Crystal	Symmetry	Case	Theory	Remark	Volume per atom [Å3/atom]
Ba2RuZnO6	Fm-3m	-2% uniaxial strain along [111]	HSE06	not the ground state	12.9
half-Heusler IrHfAs	-	-	LDA	-	18.1
MgRuGe2O6	C2/m	-	HSE06	-	11.0
Sn2CdO2Br2	C2/m	-	rVV10	-	23.1
WBi6O12	R-3	-	SevenNet-0 (machine-learned potential)	-	15.8
H2AlI5	P1	-	rVV10	-	33.5
AgLaN	P4/nmm	-	AM05	-	18.0
Al3CoY2	Cm	-	r²SCAN	-	19.8
RuNb2	P4/mmm	-	SevenNet-l3i5 (machine-learned potential)	-	16.9
PbIn2	C2/m	-	SG4	-	27.0
BaTlO6I	P312	-	PBEsol	-	16.6
Cr10WRe	C2/m	-	PET-OMat-S (machine-learned potential)	-	12.3